Simulation summary

- pristine TiN(100), reaction MoO2Cl2 → MoO2Cl* + Cl* at a full inhibitor layer of benzotriazole (bound by benzotriazole → C6H4N3* + ½ H2; 5.0 per nm²), 1.78 nm² surface unit cell, gas-phase pressure of 10 Pa: transition-state theory on optB88-vdW//r²SCAN+rVV10 (remark: not checked against measurements; its electronic state is in doubt; the product can fall back, so it assumes a further step that takes 1 s; with estimated vibrations) lg(r_net / s⁻¹) per site, competing pathways excluded, T = 250 °C -25.9, lg(r_net / s⁻¹) per site, competing pathways excluded, T = 400 °C -20.7, lg(r_net / s⁻¹) per site, competing pathways excluded, T = 550 °C -19.0
- a-Al2O3 with an OH site density of 7.2 sites/nm², reaction C3H7O* + H2 → iPrOH + H* at a full inhibitor layer of isopropanol (bound by iPrOH + OH* → C3H7O* + H2O; 3.6 per nm²), 1.11 nm² surface unit cell, gas-phase pressure of 10 Pa: transition-state theory on optB88-vdW//r²SCAN+rVV10 (remark: r2SCAN+rVV10 missed its lab check on layers' densities and losses; one patch of a glass that a learned potential made; the slab has a lower form) lg(r_net / s⁻¹) per site, competing pathways excluded, T = 150 °C -22.7, lg(r_net / s⁻¹) per site, competing pathways excluded, T = 250 °C -16.9, lg(r_net / s⁻¹) per site, competing pathways excluded, T = 350 °C -13.0, lg(r_net / s⁻¹) per site, competing pathways excluded, T = 450 °C -10.2